Computed values

compound & symmetry & case & experiment & theory & remark & result \\
\hline
rhombohedral barium titanate & R3m & - & static permittivity = 500 (trigonal perovskite, 173 to 203 K, approximate, below 100 MHz) & DFT-r2SCAN & - & ε_s 38.8 \\
Cl2Se3Tl2 & C2 & - & - & r2SCAN+rVV10 & - & net magnetization 0.00 Bohr magnetons per atom \\
GeSi2Sn & I-42d & - & - & DFT-r2SCAN & - & heat of formation 0.10 eV/atom \\
AlB2BiO6 & C2 & - & - & r2SCAN+D3 & - & net magnetization 0.00 Bohr magnetons per atom \\
Au7Cd6Ta3 & P4/mmm & - & - & DFT (LDA) & - & net magnetization 0.00 Bohr magnetons per atom \\
Bi2SnSe4 & C2/m & - & - & DFT-HSE06 & - & calculated smallest direct gap 0.77 eV \\
CoRh2Zn & Fm-3m & - & - & DFT-r2SCAN & - & net magnetization 0.96 Bohr magnetons per atom \\
potassium metatitanate & Cmcm & temperature: 300 & - & Boltzmann equation in PET-MAD (on a structure that the potential relaxed and DFT didn't) & - & average lattice thermal conductivity at 300 K from the Boltzmann transport equation with a machine-learned potential 2.70 W/m·K; highest principal lattice thermal conductivity at 300 K from the Peierls–Boltzmann equation with a machine-learned force field 4.80 W/m·K; κ_L along the lowest-κ direction at 300 K (MLIP, BTE) 1.50 W/m·K; highest-to-lowest directional ratio of lattice thermal conductivity κ_l at 300 K obtained by solving the BTE with a machine learning potential (MLP) 3.14; mean phonon thermal conductivity κ_ph at 300 K for isotopically pure material (Boltzmann transport, machine-learned force field) 2.70 W/m·K; phonon ⟨Γ/ω⟩ at 300 K (MLIP, BTE) 4.7 % \\
rhabdophane-type yttrium phosphate & - & temperature: 300 & - & Boltzmann equation in PET-MAD, on a structure that the potential relaxed and DFT didn't & - & coherence (tunnelling) conductivity normalised to total κ_L at 300 K (BTE, MLIP force constants) 11 %; relative contribution of four-phonon processes to the scattering of heat-carrying modes at 300 K, from the Boltzmann transport equation with a machine-learned potential 9 %; Λ at κ_cum/κ_L = 0.5 (MLP-based phonon BTE, 300 K) 13.6 nm \\
AlBBe & F-43m & - & - & DFT-r2SCAN & - & density ρ 2.56 g/cc; energy relative to the most stable decomposition products -31 meV per atom; cohesive energy of the solid 4.61 eV/atom; DOS at the Fermi level 0.01 per eV per atom \\
HLi7N2 & P-6m2 & - & - & DFT-r2SCAN & - & average volume per atom 11.1 A^3/atom \\
Br2Cd7Se6 & P-4m2 & - & - & r2SCAN+D4 & - & heat of formation -0.79 eV/atom \\
As3Cl2NaO4 & P1 & - & - & r2SCAN+rVV10 & - & heat of formation -1.38 eV/atom \\
CaP2Rh2 & I4/mmm & - & - & phonons alone in PBEsol, at 300 K & - & electron λ_mfp(300 K) 5.5 nm \\
B2MoSc & Pnma & - & - & DFT-r2SCAN & - & density ρ 5.64 g/cc; energy relative to the most stable decomposition products 100 meV per atom; cohesive energy of the solid 6.09 eV/atom; DOS at the Fermi level 0.45 per eV per atom \\
Zr2WC2P & R3m & - & - & DFT-r2SCAN & - & average volume per atom 13.6 A^3/atom \\
Te4Ti3 & C2/m & - & - & r2SCAN+rVV10 & the magnetic order is undecided & maximum local moment m_max 1.06 μ_B; magnetisation μ_0M 0.02 T; magnitude of the spin polarisation of the Fermi-level density of states 28 % \\
gallium selenide & P-3m1 & - & - & r2SCAN+rVV10 & - & calculated Kane energy parameter of the lowest vertical band-to-band transition 2.49 eV \\
potassium hexabromopalladate(IV) & Fm-3m & - & - & r2SCAN+rVV10 & - & density ρ 4.18 g/cc; cohesive energy of the solid 2.79 eV/atom \\
Ca2H2O & P-3m1 & - & - & DFT-r2SCAN & - & calculated smallest direct gap 4.19 eV \\
B4N4H3F3 & R3 & - & - & r2SCAN+rVV10 & - & net magnetization 0.00 Bohr magnetons per atom \\
distrontium germanide & Fm-3m & - & - & DFT-HSE06 & - & calculated smallest direct gap 0.74 eV \\
Ag2CaMg & Fm-3m & - & - & DFT-r2SCAN & - & r2SCAN resistivity of a square wire of width 8 nm at 300 K 27.0 μΩ cm \\
AlB4Tc3W & Imm2 & - & - & DFT-r2SCAN & - & average volume per atom 10.3 A^3/atom \\